DFT results

| compound | space group | functional | total magnetic moment per atom [Bohr magnetons per atom] |
|---|---|---|---|
| CsScTe2 | R-3m | r2SCAN+rVV10 | 0.00 |
| cesium mercury scandium sulfide CsHgScS₃ | Cmcm | r2SCAN+rVV10 | 0.00 |
| mercury tungsten oxide Hg₂WO₄ | C2/c | r2SCAN+rVV10 | 0.00 |
| perovskite MgGeO₃ | - | r2SCAN | 0.00 |